Within r2SCAN meta-GGA, As2Ti in Pnma, orthorhombic is found to have a magnetic moment per atom of 0.00 μB per atom. Bi3K4LaS8 in R-3m, rhombohedral was studied in r2SCAN+rVV10, where its magnetic moment per atom equals 0.00 μB per atom. Cl6Na2Zr in P4_2/mnm, tetragonal was studied in r2SCAN+rVV10, where its magnetic moment per atom equals 0.00 μB per atom. Cs2O7Sc4 in P-31m, trigonal was studied in r2SCAN+rVV10, where its magnetic moment per atom equals 0.00 μB per atom. Cu2GeNi in Pmmn, orthorhombic was studied in DFT-LDA, where its magnetic moment per atom equals 0.00 μB per atom. Within HSE06 hybrid DFT, AsPd3 in I-4, tetragonal is found to have a magnetic moment per atom of 0.00 μB per atom. Within r2SCAN meta-GGA, Y2BiO2 in P-3m1 is found to have a magnetic moment per atom of 0.00 μB per atom. Within r2SCAN meta-GGA, Mg45SiTb13 in R3m, rhombohedral (remark: 4f moments left out) is found to have a magnetic moment per atom of 0.00 μB per atom.